HSE06 ΔSCF on r2SCAN+rVV10 geometries gives an F atom (bonded to Si of the surface) of reacted NF3 (split into CH3F2N (with CH3 from the slab, with no bond to the surface) and F (on Si)) on (101) surface of α-cristobalite SiO2 with Si-CH3 groups at a coverage of 4.9 nm⁻² (at a coverage of 0.61/nm²) (remark: its lab check passed, but had no case like this; other products may be lower) a F 1s binding energy (referenced to the vacuum level of the adsorbate-free surface, calibrated to one measured line) of 691.51 eV.